thorium monotelluride (111) (Pm-3m) grown on Nb4AlC3(0001) (P63/mmc) by r2SCAN+rVV10 => ideal work of separation (W_sep) 2.61 J m⁻², shortest interatomic distance across the interface 2.56 Å, contact potential difference (CPD) -1.78 eV
GST124(0001) (R-3m) grown on boron nitride (110) (F-43m) by r2SCAN+rVV10 => ideal work of separation (W_sep) 0.36 J m⁻², shortest interatomic distance across the interface 3.36 Å, interface dipole -0.17 eV